At the r2SCAN+rVV10 level, Y4C2I5 (C2/m) shows a volume of 28.4 Å³ per atom.
According to anisotropic Eliashberg theory in r2SCAN, NaCaPtH6 (F-43m) has a superconducting transition temperature from anisotropic Eliashberg theory with the r2SCAN functional of 1.3 K.
At the PBE level, SrAu3Ge (P4mm) shows a ρ of 10.91 g/cm3, an energy relative to competing phases of 19 meV atom⁻¹, a cohesive energy per atom of 3.40 eV atom⁻¹ and a DOS(EF) of 0.44 per eV per atom.
According to r2SCAN+rVV10, Rb2Ni3Se4 (Fmmm) has a DOS effective mass of electrons mde of 1.95 m_e, a smallest principal value of the conduction-band effective mass tensor of 0.69 m_e, a heaviest principal electron mass of 1.85 m_e, an energy separation to the next conduction band at the CBM of 0.68 eV, a density of states effective mass of holes mdh of 3.65 m_e and a hole effective mass in the lightest direction of 0.99 m_e.